DD-RSH-CAM gives As_i in tetragonal ordered In0.5Al0.5P (space group P-4m2) (remark: a lower state may be missing; a charge may not be stable; this method missed its lab check) an ε(+3/+1) − E_v of 0.14 eV and an E_c − ε(+3/+1) of 2.24 eV.

HSE06 gives B_O in sapphire (aluminum(III) oxide) (remark: a charge may not be stable; the host's gap may be too narrow) an ε(+3/+2) − E_v of 4.06 eV, an E_c − ε(+3/+2) of 4.06 eV, an ε(+2/+1) − E_v of 4.28 eV and an E_c − ε(+2/+1) of 3.84 eV.

HSE06 gives a H_i-Au_Si pair in elemental silicon (Si) (lowest-energy configuration for each charge state) (remark: the spin is unsure) an ε(0/−1) − E_v of 0.64 eV, a pressure coefficient of the (0/-1) transition level relative to the valence band maximum of -10 meV/GPa and a pressure coefficient of E_C − ε(0/-1) of -7 meV/GPa.

DD-r2SCAN gives an In_Ge-In_Ge pair in germanium (Ge) (spin magnetic moments of 1 and 0 μB in charge states -1 and -2, respectively) (remark: the pair isn't bound at some charges) an ε(−1/−2) − E_v of 0.57 eV and an E_c − ε(−1/−2) of 0.14 eV.